1. single Cs atom on S-deficient freestanding monolayer GaS, one S atom removed from the top surface, where it lands from below: r2SCAN+rVV10 electrons lost by Cs according to Bader charge analysis 0.90 e, Hirshfeld moment on Cs 0.00 Bohr magnetons, net magnetic moment (spin) 1 Bohr magnetons, minimum Cs–S distance 3.44 angstrom